Computed values

PBE gives C substituting for N (next to 2 B) in Ga2AlB2N5 (Imm2) (1 in 25) a net μ_spin per cell of 1 Bohr magnetons and a highest spin moment of any atom of 0.266 Bohr magnetons.

r2SCAN gives the neutral oxygen self-interstitial in Ru2Ba3KO9 (P6_3/mmc, hexagonal) (30-atom host supercell) a net μ_spin per cell of 8 Bohr magnetons and a highest spin moment of any atom of 1.319 Bohr magnetons.

PBEsol gives tantalum incorporated on the hafnium sublattice (site 1 of 2) in ordered Hf0.75Zr0.25O2 (P-4m2, tetragonal) (Ta doping level: 16.7%) a net μ_spin per cell of 0.960 Bohr magnetons and a highest spin moment of any atom of 0.637 Bohr magnetons.

r2SCAN+D3(BJ) predicts that Si substituting for P (site 1 of 2) in SnP2O6 (R3) (25% Si) has a net μ_spin per cell of 1 Bohr magnetons and a highest spin moment of any atom of 0.151 Bohr magnetons.

PBE predicts that Ag substituting for Mg in Mg2Zn3O5 (R-3m) (1 in 8) has a net μ_spin per cell of 1 Bohr magnetons and a highest spin moment of any atom of 0.347 Bohr magnetons.

LDA predicts that indium incorporated on the zinc sublattice (site 6 of 6) in Zn3S2Se (P3m1, trigonal) (1/18 substitution) (remark: doubtful: the moment doesn't fit the electron count, so bands are partly filled on this k-mesh) has a net μ_spin per cell of 0.867 Bohr magnetons and a highest spin moment of any atom of 0.137 Bohr magnetons.

WC gives a neutral missing sodium atom in NaHS (P2_1/m, monoclinic) (36-atom host supercell) (remark: doubtful: the moment doesn't fit the electron count, so bands are partly filled on this k-mesh) a net μ_spin per cell of 0.611 Bohr magnetons and a highest spin moment of any atom of 0.083 Bohr magnetons.

LDA gives a neutral missing antimony atom in AlInPSb (Pmm2, orthorhombic) (32-atom host supercell) (remark: doubtful) a net μ_spin per cell of 0.235 Bohr magnetons and a highest spin moment of any atom of 0.046 Bohr magnetons.